[HSE] KTlCl4(001) slab (I4_1/a), slab thickness = 7.5 Å: average nearest-neighbour interatomic distance = 2.563 Å, extent of the slab's atomic coordinates along the surface normal = 6.636 Å, separation of the closest pair of atoms = 2.426 Å
[GGA-PBEsol] SrNi2Ga2 (Fddd): average DOS within approximately ±0.2 eV of the Fermi level = 0.590 states/eV per atom
[GGA-PBEsol] Sc6RuTe2 (P31m), Mo substituting for Sc (11-fold site), 1 in 18: substitution energy E_sub = 2.05 eV
[r²SCAN] ordered In0.5Al0.5N(100) slab (Pna2_1), slab thickness = 8.6 Å: electron affinity = 4.08 eV
[GGA-PBEsol] wurtzite CuH(11-20) slab, slab thickness = 8.5 Å: electron affinity = 3.82 eV
[vdW-DF2] Cd3Hg2STe4 (P1), (010) surface, 4.5 Å film (remark: doubtful: it includes the strain energy of another functional's geometry): specific surface energy = 0.19 J m-2
[r2SCAN+SOC] Cu2SnTe3 (Cm): average DOS within approximately ±0.4 eV of the Fermi level = 0.174 states/eV per atom
[r²SCAN] ilmenite-type ZnSnO3, As_{Sn} defect, 1 of 8 replaced: cell length a = 5.284 Å, lattice constant c = 14.08 Å, average nearest-neighbor distance at the 6-coordinate dopant site = 1.895 Å, ΔV_atom/V_atom = -0.422 %
[r2SCAN+rVV10] Y3BiO4Se2 (Amm2): formation energy per atom = -2.85 eV atom⁻¹
[PBEsol+D3(BJ)] CsClF2 (Pnnm), v_{F}^× defect, 32 atoms per supercell: net μ_spin per cell = 1 μB, maximum site-projected spin moment = 0.556 μB
[GGA-PBEsol] Li3NbO4 (Pmn2_1): bulk modulus B_0 = 58 GPa
[LC-ωPBE] AsSeS (P1): computed maximum gap around the Fermi energy = 7.188 eV, computed energy of the lowest unoccupied state relative to the highest occupied state = 7.188 eV
[GGA-PBEsol] BaPt2Al2 (Cmme), Zn_{Al} defect (4-fold site), 1 of 12 replaced: substitution energy E_sub = 0.60 eV
[HISS] Mg3Nb6O11 (P-3m1): computed maximum gap around the Fermi energy = 1.663 eV, computed energy of the lowest unoccupied state relative to the highest occupied state = 1.663 eV
[GGA-PBEsol] Zr5Fe4Co(110) slab (P4/mmm), slab thickness = 8.9 Å: specific surface energy = 2.09 J m-2
[r²SCAN] Cd4Hg3SeTe6 (P1): computed maximum gap around the Fermi energy = 0.248 eV, computed energy of the lowest unoccupied state relative to the highest occupied state = 0.248 eV
[GGA-PBEsol] AgRhF5 (C2/c), neutral Rh vacancy, 28-atom cell, from the pure elements: energy of formation = 4.16 eV
[GGA-PBEsol] Ti6ZnAs2(10-10) slab (P-62m), slab thickness = 5.9 Å: electron work function = 3.96 eV
[SG4] CdSnGe2O6 (C2/c), (001) surface, 5.3 Å film (remark: doubtful: it includes the strain energy of another functional's geometry): specific surface energy = 0.34 J m-2
[r2SCAN+SOC] Ta4W5 (I4/mmm), Nb_{W} defect (next to 8 W), 1 of 15 replaced: average DOS within approximately ±0.4 eV of the Fermi level = 0.724 states/eV per atom
[MACE-MPA-0 (machine-learned potential)] Sn2AsTe (R-3m), (11-20) surface, 4.2 Å film: specific surface energy = 0.17 J m-2
[r2SCAN+SOC] Ta3Ag2 (I4/mmm): average DOS within approximately ±0.2 eV of the Fermi level = 0.586 states/eV per atom
[vdW-DF-C09] Sc3Ru2Cu (P4/mmm): average DOS within approximately ±0.2 eV of the Fermi level = 0.603 states/eV per atom
[r²SCAN] Cd2Zn4SeTe5 (P1), neutral Te vacancy (site 5 of 5), 24-atom cell, from the pure elements: energy of formation = 2.80 eV
[r²SCAN] HfSnS3Se (Imm2), P_{S} defect (site 1 of 3), 1 of 12 replaced: substitution energy E_sub = 2.70 eV
[LDA] Pt7Ge (Fm-3m), neutral Ge-on-Pt antisite (next to 12 Pt), 32-atom cell, Pt-rich (remark: doubtful: it includes the strain energy of another functional's geometry): energy of formation = 0.64 eV
[r2SCAN+SOC] Nb4SiC2 (Cmcm), v_{Nb}^× defect (4-fold site), pure-element reservoirs, 42-atom supercell (remark: doubtful: it includes the strain energy of another functional's geometry): energy of formation = 4.29 eV
[HSE] MgY4Zn2Al(10-10) slab (R-3m), slab thickness = 4.4 Å: average DOS within approximately ±0.2 eV of the Fermi level = 0.870 states/eV per atom
[SCAN+rVV10] ordered MgAs0.5P3.5 (P1): optical transition energy (median) = 4.769 eV
[GGA-PBEsol] LiCNS(010) slab (Pnma), slab thickness = 3.6 Å: electron affinity = 2.02 eV
[Stillinger-Weber (force field)] HgZn2S2Se (P3m1) (remark: without LO-TO splitting): highest optical phonon frequency at Γ = 433 cm⁻¹
[GGA-PBEsol] WMo2Ru5 (Fmm2), neutral W vacancy, 32-atom cell: average DOS within approximately ±0.4 eV of the Fermi level = 0.943 states/eV per atom